First-principles data

* monoclinic GaAu2Li4As in Cm: r2SCAN average DOS within approximately ±0.4 eV of the Fermi level 0.217 states/eV per atom
* simple cubic Ge, (111) surface, 9.2 Å film: PBE workfunction 4.1 eV; vs experimental value: Ge (Fd-3m): work function = 4.8 eV (single crystal, (111) face, photoelectric)
* TiSi3C4 in R3m, neutral H interstitial, 32-atom cell: PBEsol largest atomic shift in the host crystal 0.162 Å
* trigonal Al2Zn in P-3m1, Ga incorporated on the Zn sublattice, under -3% of biaxial strain in the (0001) plane ({111} on the underlying cubic axes), 1 in 9: PET-OMat-S (machine-learned potential) substitutional energy 0.2 eV
* Janus PtSSe in P3m1, two-dimensional crystal, 1 layer: PBE+D3(BJ) ΔEf -0.3 eV/atom
* monoclinic Sb2SeTe2 in Pm, (010) surface, 10.5 Å film: PET-OMat-S (machine-learned potential) γ_surf 0.3 J m⁻²
* cubic Al4Y3LaO12 in Im-3m: r2SCAN electron band mass 0.50 mₑ
* trigonal In4Ga4As3PSb4 in P3m1: PET-OMat-S+D3(BJ) (machine-learned potential) isotropic aggregate VS 2.190 km/s, Debye temperature derived from elastic moduli 238.5 K